{"compound": "free pair of neutral neon and bismuth atoms", "system": "lowest electronic state found, classical scattering by the repulsive part of the potential, by centre-of-mass energy", "method": "scalar-relativistic MP2", "remark": "not checked against measurements", "transport cross section at 100 eV [Å²]": 3.81, "transport cross section at 300 eV [Å²]": 2.32, "transport cross section at 1000 eV [Å²]": 1.18, "transport cross section at 3000 eV [Å²]": 0.579}
{"compound": "dissociation of gas-phase NCl2Br on electron capture into neutral Br and a loose fragment complex of overall formula NCl2⁻", "method": "PBE0-D3(BJ)//ωB97X-D3(BJ)", "remark": "not checked against measurements", "thermodynamic energy threshold E_thr at 0 K [eV]": -1.10}
{"compound": "the reaction SiI3OC(CH3)(CHC(CH3)(O))* → SiI2OC(CH3)(CHC(CH3)(O))* + I* on Ni/Si-terminated NiSi(111)", "method": "r2SCAN+rVV10//rev-vdW-DF2", "remark": "the same calculation in rev-vdW-DF2 missed its lab check; a lower, chelated state may have been missed; the barrier may be too low, as DFT didn't follow the whole path", "transition-state energy relative to the adsorbed reactant [eV]": 0.13}
{"compound": "TaN", "space_group": "P-6m2", "system": "WC-type structure, in tension along [2-1-10], other stresses relaxed", "method": "r2SCAN meta-GGA", "remark": "this method missed its lab check", "theoretical tensile strength, taken at the first true-stress peak [GPa]": 67.3, "ideal strength to Young's modulus ratio": 0.113}